Simulation summary

Compound	System	Functional	Remark	Result
W_Ga+H near the a-SiO2/a-InGaZnO4 interface (model 2)	1.8 Å into the amorphous InGaZnO4 from interface 1	hybrid DFT (HSE06)	one site in one model; a metastable level; the glass itself may hold the carrier; the passivant doesn't stay bonded at the defect; includes a wider rearrangement of the stack; an unsure charge correction; not checked against measurements	Fermi level above the amorphous InGaZnO4 VBM at which charge states +3 and +2 have equal formation energy 2.32 eV
interstitial N near the interface of amorphous Al2O3 on amorphous InGaZnO4	1.1 Å into the amorphous InGaZnO4 from interface 1, bonded to 1 Ga + 2 O at charge +3, bonded to 1 Al + 1 Ga + 1 O + 1 Zn at charge -1	DFT (r2SCAN)	one site in one model; one charge is only metastable; the glass itself may hold the carrier; the same calculation in HSE06 missed its lab check	Fermi level above the amorphous InGaZnO4 VBM at which charge states 0 and -1 have equal formation energy 1.93 eV
germanium on the gallium site with added hydrogen near the interface of a-HfO2 on a-InGaZnO4	2.9 Å into the amorphous InGaZnO4 from interface 1	HISS	one site in one model; the glass itself may hold the carrier; includes a wider rearrangement of the stack; the same calculation in HSE06 missed its lab check	Fermi level above the amorphous InGaZnO4 VBM at which charge states +2 and 0 have equal formation energy 3.47 eV